First-principles data

The recoil ejection of HfCl from the surface of initially bare monoclinic HfO2(-111), then modified (added HCl: 3.1 per nm²) (kick along the outward normal to the group HfCl as a whole, which has 5 Hf-O bonds to the surface and whose Hf lies 2.47 Å below the highest atom, 1.31 nm² cell at 0 K, one trajectory after a recoil of 25.35 eV, the departing fragment being the kicked atoms with any ligands that hung on them, less any that have broken away) was studied in r2SCAN molecular dynamics, where its E_⊥ of the departing fragment at 277.3 fs equals 1.52 eV and its E_⊥ of the departing fragment at 317.8 fs equals 1.74 eV.